formula & system & method & remark & long-range diffusion barrier relative to the most stable site, q = +1 [eV] \\
\hline
interstitial H in amorphous In-Ga-Zn oxide (In:Ga:Zn = 3:2:1) & 174-atom sample no. 1 & HSE06 hybrid DFT & a learned potential made the glass; the activation energy is too high, to judge by measurements & 1.21 \\